Simulation summary

When interstitial O near the interface of amorphous HfO2 on monolayer WS2 (3.7 Å into the amorphous HfO2 from interface 2, bonded to 2 Hf at charge 0, bonded to 4 Hf at charge -2) is calculated with HISS (remark: one site in one model; a metastable level in HSE06; the defect moves or rebonds away from this site; its depth differs with its charge; the same calculation in HSE06 missed its lab check), the 0/-1 transition energy above the valence-band top of single-layer WS$_2$ is 1.58 eV.